DFT results

Crystal, Space group, System, Method, Result
BaRuGeO6, P312, -, SevenNet-l3i5 (machine-learned potential), Voigt–Reuss–Hill shear modulus 31.20 GPa; Young's modulus (Voigt–Reuss–Hill average) 83.13 GPa; elastic stiffness coefficient c11 170.3 GPa; elastic stiffness coefficient c12 94.26 GPa; elastic stiffness coefficient c13 44.38 GPa; elastic stiffness coefficient c33 94.05 GPa
Ni6Ge2Si, P-62m, -, PET-OMat-S (machine-learned potential), Voigt–Reuss–Hill shear modulus 38.39 GPa; Young's modulus (Voigt–Reuss–Hill average) 105.8 GPa; elastic stiffness coefficient c11 270.1 GPa; elastic stiffness coefficient c12 129.3 GPa; elastic stiffness coefficient c13 166.3 GPa; elastic stiffness coefficient c33 145.2 GPa
LaIrSbO6, P312, -, MACE-MPA-0 (machine-learned potential), Voigt–Reuss–Hill shear modulus 43.17 GPa; Young's modulus (Voigt–Reuss–Hill average) 116.6 GPa; elastic stiffness coefficient c11 206.5 GPa; elastic stiffness coefficient c12 115.7 GPa; elastic stiffness coefficient c13 99.07 GPa; elastic stiffness coefficient c33 150.8 GPa
SnBi2ZrO6, R3, -, MACE-MPA-0+D3(BJ) (machine-learned potential), Voigt–Reuss–Hill shear modulus 11.26 GPa; Young's modulus (Voigt–Reuss–Hill average) 32.08 GPa; elastic stiffness coefficient c11 147.1 GPa; elastic stiffness coefficient c12 131.9 GPa; elastic stiffness coefficient c13 49.21 GPa; elastic stiffness coefficient c33 52.80 GPa
TeBiCl, P3m1, -, MACE-MPA-0+D3(BJ) (machine-learned potential), Voigt–Reuss–Hill shear modulus 11.16 GPa; Young's modulus (Voigt–Reuss–Hill average) 28.74 GPa; elastic stiffness coefficient c11 49.83 GPa; elastic stiffness coefficient c12 16.80 GPa; elastic stiffness coefficient c13 13.83 GPa; elastic stiffness coefficient c33 25.87 GPa
PdBr2, Pa-3, -, PET-OMAD-S (machine-learned potential), Voigt–Reuss–Hill shear modulus 19.38 GPa; Young's modulus (Voigt–Reuss–Hill average) 53.54 GPa; elastic stiffness coefficient c11 100.8 GPa; elastic stiffness coefficient c12 62.54 GPa; elastic stiffness coefficient c44 19.54 GPa; νH 0.382
Hf6PdSn, P3, -, PET-OMAD-S (machine-learned potential), Voigt–Reuss–Hill shear modulus 49.10 GPa; Young's modulus (Voigt–Reuss–Hill average) 128.8 GPa; elastic stiffness coefficient c11 175.7 GPa; elastic stiffness coefficient c12 77.04 GPa; elastic stiffness coefficient c13 88.49 GPa; elastic stiffness coefficient c33 165.3 GPa
Mg4LaAl3, P4/mmm, on the lattice of Mg4LaGa3, PET-OMat-S (machine-learned potential), Voigt–Reuss–Hill shear modulus 33.75 GPa; Young's modulus (Voigt–Reuss–Hill average) 85.24 GPa; elastic stiffness coefficient c11 98.06 GPa; elastic stiffness coefficient c12 37.90 GPa; elastic stiffness coefficient c13 42.10 GPa; elastic stiffness coefficient c33 98.90 GPa